Calculations on hexagonal BiCaLi (P63mc) with r2SCAN+D3(BJ) yield a calculated E_g^dir of 1.462 eV.
With rSCAN, we obtain for monoclinic AlGaO2S2Zn (C2) (+2% biaxial strain in the (001) plane, other dimensions held) a calculated E_g^dir of 2.035 eV.